First-principles data

According to PET-OMat-S (machine-learned potential), indium incorporated on the strontium sublattice (In_Sr) in Sr2NCl in R-3m (site fraction 1/14) has a ΔE_sub of 1.90 eV. At the rev-vdW-DF2 level, zinc incorporated on the antimony sublattice (Zn_Sb) (next to 6 Se) in GeSb2Se2Te2 in R3m (site fraction 1/8) (remark: doubtful: it includes the strain energy of another functional's geometry) shows a ΔE_sub of -0.19 eV. At the DFT (r2SCAN) level, mercury incorporated on the indium sublattice (Hg_In) (site 3 of 3) in ordered In1.5Al0.5O3 in R3 (site fraction 1/12) shows a ΔE_sub of 5.18 eV. At the DFT-LDA level, carbon incorporated on the germanium sublattice (C_Ge) (site 3 of 4) in ordered Si0.5Ge0.5 in Pmm2 (site fraction 1/12) shows a ΔE_sub of 1.60 eV. At the DFT (PBE) level, germanium incorporated on the silicon sublattice (Ge_Si) (10-fold site) in PdRuSi4 in R-3m (site fraction 1/16) shows a ΔE_sub of 0.40 eV. At the DFT (PBE) level, germanium incorporated on the arsenic sublattice (Ge_As) (site 2 of 5) in Al6As5Sb in P3m1 (site fraction 1/20) (remark: doubtful) shows a ΔE_sub of 1.36 eV. According to DFT (PBEsol), In substituting for Si (site 2 of 3) in wollastonite (CaSiO3) in P-1 (1 in 6) has a ΔE_sub of 7.78 eV. According to SevenNet-l3i5 (machine-learned potential), sodium incorporated on the barium sublattice (Na_Ba) in tetragonal BaO2 in I4/mmm (site fraction 1/8) has a ΔE_sub of 3.32 eV. At the DFT-LDA level, antimony incorporated on the bismuth sublattice (Sb_Bi) in Bi2Mg2Ca in P-3m1 (site fraction 1/12) shows a ΔE_sub of -0.38 eV. At the SevenNet-l3i5 (machine-learned potential) level, Ag substituting for Pd in Pd in Fm-3m (1 in 27) shows a ΔE_sub of -0.16 eV. According to MACE-MPA-0+D3(BJ) (machine-learned potential), antimony incorporated on the selenium sublattice (Sb_Se) in SnZrS3Se in P3m1 (site fraction 1/4) has a ΔE_sub of 1.42 eV. At the PET-OMat-S (machine-learned potential) level, tantalum incorporated on the zirconium sublattice (Ta_Zr) in SnTiZr2N4Cl4 in Fmm2 (site fraction 1/6) (remark: doubtful: it includes the strain energy of another functional's geometry) shows a ΔE_sub of 1.25 eV. According to MACE-MPA-0 (machine-learned potential), nitrogen incorporated on the sulfur sublattice (N_S) in MoTiS2Se2 in P-6m2 (site fraction 1/8) (remark: doubtful: it includes the strain energy of another functional's geometry) has a ΔE_sub of 0.93 eV. At the PET-MAD-S 1.6 (machine-learned potential) level, silicon incorporated on the carbon sublattice (Si_C) (site 3 of 3) in Ti3NbC4 in Pmmm (site fraction 1/16) shows a ΔE_sub of 3.07 eV. At the PW91 level, antimony incorporated on the zinc sublattice (Sb_Zn) in Al2ZnO4 in I41/amd (site fraction 1/4) (remark: doubtful: it includes the strain energy of another functional's geometry) shows a ΔE_sub of 5.48 eV. According to PET-OMat-S (machine-learned potential), Si substituting for B in Li3BS3 in Pnma (1 in 4) has a ΔE_sub of 0.74 eV. According to PET-OMat-S (machine-learned potential), germanium incorporated on the phosphorus sublattice (Ge_P) (site 4 of 6) in ordered In0.5Ga0.5P in Pm (site fraction 1/12) has a ΔE_sub of 1.40 eV. At the DFT (PBEsol) level, carbon incorporated on the nitrogen sublattice (C_N) (site 3 of 3) in AlGa3N3As in P3m1 (site fraction 1/12) (remark: doubtful: it includes the strain energy of another functional's geometry) shows a ΔE_sub of 1.25 eV. At the DFT-LDA level, sulfur incorporated on the bromine sublattice (S_Br) in a sheet of Y2C2IBr (site fraction 1/4) shows a ΔE_sub of 0.93 eV. According to DFT-LDA, phosphorus incorporated on the selenium sublattice (P_Se) in ordered GaTe0.5Se0.5 in R3m (-1.2% biaxial strain in the (0001) plane (indexed on the ordered cell), 1 in 7) (remark: doubtful: it includes the strain energy of another functional's geometry) has a ΔE_sub of 1.12 eV. According to PBE+D3(BJ), As substituting for N (site 2 of 7) in In5GaAlN7 in Cm (1 in 21) (remark: doubtful: it includes the strain energy of another functional's geometry) has a ΔE_sub of 1.61 eV. At the PBE+D3(BJ) level, tin incorporated on the gallium sublattice (Sn_Ga) (site 4 of 4) in ordered GaP0.25As0.75 in R3m (-0.5% biaxial strain in the (0001) plane (cubic {111}), 1 in 16 substituted) (remark: doubtful: it includes the strain energy of another functional's geometry) shows a ΔE_sub of 1.30 eV. According to DFT (PBE), B substituting for N (next to 2 Sc and 4 Zr) in Zr3ScN4 in Pm-3m (1 in 16) has a ΔE_sub of 2.77 eV. According to MACE-MPA-0 (machine-learned potential), zirconium incorporated on the titanium sublattice (Zr_Ti) (next to 6 Si, 2 Ti and 4 W) in MoWTi2Si4 in Pmm2 (site fraction 1/8) (remark: doubtful: it relaxed to a cell whose proportions differ from the given one's by over 8%) has a ΔE_sub of 0.04 eV. According to PET-MAD-S 1.6 (machine-learned potential), P substituting for Te in 1T-TiTe2 in P-3m1 (1 in 18) (remark: doubtful: it includes the strain energy of another functional's geometry) has a ΔE_sub of 0.63 eV. According to PET-OMat-S (machine-learned potential), chromium incorporated on the tungsten sublattice (Cr_W) in ordered W0.5Mo0.5Se2 in P-6m2 (site fraction 1/4) (remark: doubtful: it includes the strain energy of another functional's geometry) has a ΔE_sub of 0.27 eV. At the PBE+D3(BJ) level, arsenic incorporated on the selenium sublattice (As_Se) (site 7 of 7) in W2Nb2SSe7 in Pm (site fraction 1/14) shows a ΔE_sub of 1.61 eV. According to DFT (PBE), In substituting for Zn in CdZnSe2 in R3m (1 in 7) has a ΔE_sub of 0.84 eV. At the PBE+D3(BJ) level, sulfur incorporated on the phosphorus sublattice (S_P) in Al2Ga2N3P in P3m1 (site fraction 1/4) shows a ΔE_sub of -0.44 eV. At the rev-vdW-DF2 level, W substituting for Mo in TaMoSe4 in P-6m2 (1 in 4) shows a ΔE_sub of 0.38 eV. According to PET-OMAD-S (machine-learned potential), titanium incorporated on the tin sublattice (Ti_Sn) in SnCs2I6 double perovskite (site fraction 1/4) has a ΔE_sub of -1.93 eV. At the optB88-vdW level, sodium incorporated on the potassium sublattice (Na_K) in Hg2K in Imma (site fraction 1/8) (remark: doubtful: it includes the strain energy of another functional's geometry) shows a ΔE_sub of 0.13 eV.